Calculations on Ag3SbI6 (R3, #146) with r²SCAN+rVV10 yield a net magnetization of 0.00 μB per atom.
Calculations on OsScP (P-62m, #189) with r2SCAN yield a net magnetization of 0.00 μB per atom.